oxygen interstitial defect in a-In-Ga-O, In/Ga = 1/1, charge 0, as a peroxide ion, with O bonded to Ga at 1.93 Å, Ga at 1.94 Å, and O bonded to Ga at 1.98 Å, In at 2.15 Å
functional: DFT-r2SCAN
remark: a learned potential made the glass
bond length d(O-O): 1.524 Å
highest harmonic vibrational frequency of the defect atoms (host fixed): 814 cm^-1
average partial charge of that oxygen from Bader analysis: -0.72 e

O-O dimer formed by self-trapped holes (peroxide, defect charge +2) in a-InGaZnO<sub>4</sub> prepared at a cooling rate of 3 K/ps, charge +2, as a peroxide ion, with O bonded to In at 2.13 Å, In at 2.19 Å, and O bonded to In at 2.07 Å, In at 2.12 Å
functional: DFT-r2SCAN
remark: a learned potential made the glass; the holes would rather be in the valence band
bond length d(O-O): 1.515 Å
highest harmonic vibrational frequency of the defect atoms (host fixed): 859 cm^-1
average partial charge of that oxygen from Bader analysis: -0.70 e

oxygen interstitial defect in a-In-Ga-O, In/Ga = 3/1, charge 0, as a peroxide ion, with O bonded to In at 2.16 Å, In at 2.25 Å, In at 2.45 Å, and O bonded to Ga at 2.01 Å, In at 2.10 Å
functional: DFT-r2SCAN
remark: a learned potential made the glass
bond length d(O-O): 1.453 Å
highest harmonic vibrational frequency of the defect atoms (host fixed): 926 cm^-1
average partial charge of that oxygen from Bader analysis: -0.70 e

interstitial O in a non-crystalline In-Ga-Zn mixed oxide (In:Ga:Zn = 10:1:1 by moles of metal), charge 0, as a peroxide ion, with O bonded to In at 2.13 Å, In at 2.20 Å, and O bonded to In at 2.14 Å, In at 2.29 Å, In at 2.47 Å
functional: DFT-r2SCAN
remark: a learned potential made the glass
bond length d(O-O): 1.463 Å
highest harmonic vibrational frequency of the defect atoms (host fixed): 925 cm^-1
average partial charge of that oxygen from Bader analysis: -0.70 e

interstitial O<sub>2</sub> molecule in amorphous In-Ga-Zn oxide (In:Ga:Zn = 1:3:2), charge 0, as a triplet O2 molecule, with O bonded to In at 2.39 Å, and O bonded to Zn at 2.41 Å
functional: DFT-r2SCAN
remark: a learned potential made the glass
bond length d(O-O): 1.217 Å
highest harmonic vibrational frequency of the defect atoms (host fixed): 1445 cm^-1
average partial charge of that oxygen from Bader analysis: -0.11 e

oxygen interstitial defect in a-Ga-Zn-O, Ga/Zn = 1/5, charge 0, as a peroxide ion, with O bonded to Zn at 2.03 Å, Zn at 2.04 Å, and O bonded to Zn at 1.90 Å, Zn at 2.16 Å
functional: DFT-r2SCAN
remark: a learned potential made the glass
bond length d(O-O): 1.495 Å
highest harmonic vibrational frequency of the defect atoms (host fixed): 857 cm^-1
average partial charge of that oxygen from Bader analysis: -0.71 e

interstitial O in amorphous In-Ga-Zn oxide (In:Ga:Zn = 3:2:1), charge 0, as a peroxide ion, with O bonded to In at 2.10 Å, In at 2.12 Å, and O bonded to Zn at 2.18 Å, In at 2.21 Å
functional: DFT-r2SCAN
remark: a learned potential made the glass
bond length d(O-O): 1.477 Å
highest harmonic vibrational frequency of the defect atoms (host fixed): 888 cm^-1
average partial charge of that oxygen from Bader analysis: -0.70 e

interstitial O<sub>2</sub> molecule in amorphous In-Ga-Zn oxide (In:Ga:Zn = 4:2:3), charge -1, as a superoxide ion, with O bonded to In at 2.29 Å, In at 2.56 Å, In at 2.59 Å, and O bonded to no metal
functional: DFT-r2SCAN
remark: a learned potential made the glass
bond length d(O-O): 1.340 Å
highest harmonic vibrational frequency of the defect atoms (host fixed): 1111 cm^-1
average partial charge of that oxygen from Bader analysis: -0.42 e

oxygen interstitial defect in a-Ga-Zn-O, Ga/Zn = 1/1, charge 0, as a peroxide ion, with O bonded to Ga at 1.94 Å, Zn at 2.05 Å, Zn at 2.06 Å, and O bonded to Zn at 1.95 Å, Zn at 2.33 Å, Zn at 2.41 Å
functional: DFT-r2SCAN
remark: a learned potential made the glass
bond length d(O-O): 1.483 Å
highest harmonic vibrational frequency of the defect atoms (host fixed): 865 cm^-1
average partial charge of that oxygen from Bader analysis: -0.71 e

oxygen interstitial defect in a-In-Zn-O, In/Zn = 2/1, charge 0, as a peroxide ion, with O bonded to In at 2.17 Å, In at 2.18 Å, and O bonded to In at 2.14 Å, In at 2.26 Å
functional: DFT-r2SCAN
remark: a learned potential made the glass
bond length d(O-O): 1.473 Å
highest harmonic vibrational frequency of the defect atoms (host fixed): 896 cm^-1
average partial charge of that oxygen from Bader analysis: -0.70 e

interstitial O<sub>2</sub> molecule in amorphous In-Ga-Zn oxide (In:Ga:Zn = 1:4:1), charge 0, as a triplet O2 molecule, with O bonded to no metal, and O bonded to no metal
functional: DFT-r2SCAN
remark: a learned potential made the glass
bond length d(O-O): 1.212 Å
highest harmonic vibrational frequency of the defect atoms (host fixed): 1532 cm^-1
average partial charge of that oxygen from Bader analysis: -0.07 e

interstitial O in a non-crystalline In-Ga-Zn mixed oxide (In:Ga:Zn = 3:1:1 by moles of metal), charge 0, as a peroxide ion, with O bonded to In at 2.16 Å, In at 2.26 Å, In at 2.42 Å, and O bonded to In at 2.23 Å, In at 2.30 Å, In at 2.35 Å
functional: DFT-r2SCAN
remark: a learned potential made the glass
bond length d(O-O): 1.499 Å
highest harmonic vibrational frequency of the defect atoms (host fixed): 875 cm^-1
average partial charge of that oxygen from Bader analysis: -0.72 e